Calculated properties

At the DFT-r2SCAN level, the lithium plutonium titanium sulfide Li3PuTi2S6 (space group C2/m, no. 12) shows a plasma frequency of 1.27 eV, a Fermi velocity vF (rms) of 2.24 ×10⁵ m/s, a ρ0 × λ of 77.4 ×10⁻¹⁶ Ω m², a smallest principal plasma frequency of 0.14 eV, a Drude plasma energy (maximum over directions) of 1.78 eV and an electrical resistivity times electron mean free path (ρ·λ) for transport along the best axis of 42.6 ×10⁻¹⁶ Ω m².

According to DFT-r2SCAN, the La-Au-Sn compound LaAu2Sn (space group P63/mmc, no. 194) has a NN Au–Sn separation of 2.91 angstrom and a NN La–Au separation of 3.13 angstrom.